Simulation summary

crystal & space group & theory & remark & result \\
\hline
MgK2ZnF6 & Fm-3m & GAM & - & G_VRH 37.79 GPa; Hill-averaged Young's modulus 96.00 GPa; elastic modulus C11 118.4 GPa; elastic modulus C12 45.24 GPa; elastic modulus C44 38.61 GPa \\
ZrAuAl & F-43m & PET-OMat-S (machine-learned potential) & - & G_VRH 47.53 GPa; Hill-averaged Young's modulus 125.2 GPa; elastic modulus C11 168.8 GPa; elastic modulus C12 86.19 GPa; elastic modulus C44 52.19 GPa; isotropic Poisson ratio (VRH) 0.317 \\
Hf3InN & Pm-3m & PET-OMat-S (machine-learned potential) & - & G_VRH 25.30 GPa; Hill-averaged Young's modulus 71.64 GPa; elastic modulus C11 167.0 GPa; elastic modulus C12 128.5 GPa; elastic modulus C44 30.42 GPa; isotropic Poisson ratio (VRH) 0.415 \\
Pb6Se5Te & C2/m & PET-OMAD-S (machine-learned potential) & - & G_VRH 21.52 GPa; Hill-averaged Young's modulus 55.87 GPa; isotropic Poisson ratio (VRH) 0.298; isotropic aggregate VP 2.995 km/s; isotropic aggregate VS 1.605 km/s; θD from the mean sound velocity 173.2 K \\
ordered LiGa0.5Al0.5SeS & C2 & PBEsol & - & G_VRH 19.26 GPa; Hill-averaged Young's modulus 50.72 GPa; isotropic Poisson ratio (VRH) 0.317; isotropic aggregate VP 4.666 km/s; isotropic aggregate VS 2.416 km/s \\
ScZr2Ga6 & P6/mmm & PET-OMat-S (machine-learned potential) & doubtful: it relaxed to a cell whose proportions differ from the given one's by over 8% & G_VRH 38.20 GPa; Hill-averaged Young's modulus 100.6 GPa; elastic modulus C11 165.6 GPa; elastic modulus C12 69.67 GPa; elastic modulus C13 82.57 GPa; elastic modulus C33 84.44 GPa \\
Nb3Si5As & C2 & PET-OMat-S (machine-learned potential) & - & G_VRH 118.0 GPa; Hill-averaged Young's modulus 286.2 GPa; isotropic Poisson ratio (VRH) 0.213; isotropic aggregate VP 7.319 km/s; isotropic aggregate VS 4.421 km/s; θD from the mean sound velocity 588.7 K \\
B3 beryllium sulfide & - & PET-MAD-S 1.6 (machine-learned potential) & - & G_VRH 66.92 GPa; Hill-averaged Young's modulus 162.7 GPa; elastic modulus C11 156.1 GPa; elastic modulus C12 65.00 GPa; elastic modulus C44 86.62 GPa; isotropic Poisson ratio (VRH) 0.216 \\
Be2C3 & Pnnm & MACE-MPA-0+D3(BJ) (machine-learned potential) & doubtful: it relaxed to a cell whose proportions differ from the given one's by over 8% & G_VRH 86.39 GPa; Hill-averaged Young's modulus 220.4 GPa; isotropic Poisson ratio (VRH) 0.276; isotropic aggregate VP 11.13 km/s; isotropic aggregate VS 6.193 km/s; θD from the mean sound velocity 1028 K \\
Ga5AlN6 & Cmmm & PET-OMat-S (machine-learned potential) & - & G_VRH 142.4 GPa; Hill-averaged Young's modulus 349.4 GPa; isotropic Poisson ratio (VRH) 0.227; isotropic aggregate VP 7.781 km/s; isotropic aggregate VS 4.624 km/s; θD from the mean sound velocity 718.4 K \\
GeSi7 & Amm2 & PET-OMAD-S (machine-learned potential) & - & G_VRH 49.09 GPa; Hill-averaged Young's modulus 123.5 GPa; isotropic Poisson ratio (VRH) 0.258; Vickers hardness HV from an empirical formula 7.412 GPa; isotropic aggregate VP 7.396 km/s; isotropic aggregate VS 4.224 km/s \\
SnBiTe3 & R-3 & PET-OMat-S+D3(BJ) (machine-learned potential) & - & G_VRH 14.91 GPa; Hill-averaged Young's modulus 36.96 GPa; elastic modulus C11 61.35 GPa; elastic modulus C12 16.70 GPa; elastic modulus C13 11.12 GPa; elastic modulus C33 28.56 GPa \\
RuCuAl6 & Fm-3m & PBEsol & - & G_VRH 29.09 GPa; Hill-averaged Young's modulus 81.13 GPa; elastic modulus C11 206.7 GPa; elastic modulus C12 88.84 GPa; elastic modulus C44 17.37 GPa; isotropic Poisson ratio (VRH) 0.395 \\
HfZrCo2Zn & Imm2 & MACE-MPA-0 (machine-learned potential) & - & G_VRH 44.36 GPa; Hill-averaged Young's modulus 120.7 GPa; isotropic Poisson ratio (VRH) 0.360; isotropic aggregate VP 4.604 km/s; isotropic aggregate VS 2.152 km/s; θD from the mean sound velocity 288.1 K \\
Zr4AuZn3 & P4/mmm & PET-OMat-S (machine-learned potential) & - & G_VRH 28.53 GPa; Hill-averaged Young's modulus 78.63 GPa; elastic modulus C11 121.5 GPa; elastic modulus C12 92.42 GPa; elastic modulus C13 105.9 GPa; elastic modulus C33 120.7 GPa \\
NaRbBi2S4 & C2 & PET-OMAD-S (machine-learned potential) & - & G_VRH 10.47 GPa; Hill-averaged Young's modulus 26.79 GPa; isotropic Poisson ratio (VRH) 0.279; isotropic aggregate VP 2.652 km/s; isotropic aggregate VS 1.468 km/s; θD from the mean sound velocity 160.4 K \\
Nb2Co2GaBi & I-42d & PET-OMat-S (machine-learned potential) & - & G_VRH 68.28 GPa; Hill-averaged Young's modulus 177.3 GPa; elastic modulus C11 265.3 GPa; elastic modulus C12 89.84 GPa; elastic modulus C13 86.62 GPa; elastic modulus C33 261.1 GPa \\
MgCd2WO6 & R3 & PET-OMat-S (machine-learned potential) & - & G_VRH 58.33 GPa; Hill-averaged Young's modulus 151.3 GPa; elastic modulus C11 237.7 GPa; elastic modulus C12 110.3 GPa; elastic modulus C13 81.12 GPa; elastic modulus C33 145.3 GPa \\
NbTa5C6 & P-3m1 & PET-OMat-S (machine-learned potential) & - & G_VRH 174.5 GPa; Hill-averaged Young's modulus 441.4 GPa; elastic modulus C11 533.1 GPa; elastic modulus C12 183.2 GPa; elastic modulus C13 221.6 GPa; elastic modulus C33 493.7 GPa \\
CrGeS2 & R-3m & MACE-MPA-0 (machine-learned potential) & not the ground state & G_VRH 18.77 GPa; Hill-averaged Young's modulus 48.96 GPa; elastic modulus C11 46.91 GPa; elastic modulus C12 19.05 GPa; elastic modulus C13 39.38 GPa; elastic modulus C33 167.1 GPa \\
V3Mo5 & Im-3m & PET-OMAD-S (machine-learned potential) & - & G_VRH 71.15 GPa; Hill-averaged Young's modulus 193.4 GPa; elastic modulus C11 376.1 GPa; elastic modulus C12 155.0 GPa; elastic modulus C44 52.58 GPa; isotropic Poisson ratio (VRH) 0.359 \\
In2SnS & I-42d & PET-OMAD-S (machine-learned potential) & - & G_VRH 14.22 GPa; Hill-averaged Young's modulus 38.38 GPa; elastic modulus C11 52.80 GPa; elastic modulus C12 37.94 GPa; elastic modulus C13 36.26 GPa; elastic modulus C33 55.58 GPa \\
NaTaO2 & P63/mmc & MACE-MPA-0 (machine-learned potential) & - & G_VRH 106.8 GPa; Hill-averaged Young's modulus 265.2 GPa; elastic modulus C11 356.1 GPa; elastic modulus C12 136.0 GPa; elastic modulus C13 72.50 GPa; elastic modulus C33 288.1 GPa \\
MgRhCuGa & F-43m & PET-OMAD-S (machine-learned potential) & - & G_VRH 25.25 GPa; Hill-averaged Young's modulus 71.16 GPa; elastic modulus C11 132.0 GPa; elastic modulus C12 129.2 GPa; elastic modulus C44 77.53 GPa; isotropic Poisson ratio (VRH) 0.409 \\
BaAlIn3 & I4mm & PET-OMAD-S (machine-learned potential) & - & G_VRH 17.06 GPa; Hill-averaged Young's modulus 44.91 GPa; elastic modulus C11 53.16 GPa; elastic modulus C12 34.46 GPa; elastic modulus C13 29.63 GPa; elastic modulus C33 74.64 GPa \\
NbB3 & R-3m & MACE-MPA-0 (machine-learned potential) & - & G_VRH 162.2 GPa; Hill-averaged Young's modulus 387.1 GPa; elastic modulus C11 467.9 GPa; elastic modulus C12 109.4 GPa; elastic modulus C13 124.6 GPa; elastic modulus C33 282.6 GPa \\
RbHg4P2Bi & R-3m & PET-MAD-S 1.6 (machine-learned potential) & - & G_VRH 17.59 GPa; Hill-averaged Young's modulus 45.68 GPa; elastic modulus C11 76.05 GPa; elastic modulus C12 36.59 GPa; elastic modulus C13 17.37 GPa; elastic modulus C33 55.33 GPa \\
La2Ti2O7 & C2/m & MACE-MPA-0+D3(BJ) (machine-learned potential) & - & G_VRH 21.26 GPa; Hill-averaged Young's modulus 59.26 GPa; isotropic Poisson ratio (VRH) 0.394; isotropic aggregate VP 5.236 km/s; isotropic aggregate VS 2.193 km/s; θD from the mean sound velocity 289.6 K \\
ordered Rb0.5K0.5TlBr1.5Cl0.5 & Pm & PBEsol & - & G_VRH 7.50 GPa; Hill-averaged Young's modulus 19.76 GPa; highest zone-center phonon frequency of the computed cell 121.3 cm^-1; ΔE_mix vs. P2/m RbKTl2Cl4 and P2/m RbKTl2Br4 3.588 meV/atom; isotropic Poisson ratio (VRH) 0.317; isotropic aggregate VP 2.434 km/s \\
Sb2SSe2 & Pnnm & MACE-MPA-0 (machine-learned potential) & - & G_VRH 13.58 GPa; Hill-averaged Young's modulus 32.29 GPa; highest zone-center phonon frequency of the computed cell 217.4 cm^-1; isotropic Poisson ratio (VRH) 0.189; isotropic aggregate VP 2.706 km/s; isotropic aggregate VS 1.676 km/s \\
ordered HgSn0.5Ge0.5As0.5P1.5 & P1 & PET-MAD-S 1.6 (machine-learned potential) & - & G_VRH 30.19 GPa; Hill-averaged Young's modulus 78.40 GPa; highest zone-center phonon frequency of the computed cell 344.1 cm^-1; ΔE_mix vs. I-4 Hg2SnGeP4 and I-4 Hg2SnGeAs4 1.441 meV/atom; isotropic Poisson ratio (VRH) 0.299; isotropic aggregate VP 4.048 km/s \\
ordered Sc0.25Ga0.5Al0.25N & P-42m & PET-OMat-S (machine-learned potential) & - & G_VRH 76.20 GPa; Hill-averaged Young's modulus 197.2 GPa; elastic modulus C11 228.4 GPa; elastic modulus C12 129.4 GPa; elastic modulus C13 124.6 GPa; elastic modulus C33 224.2 GPa \\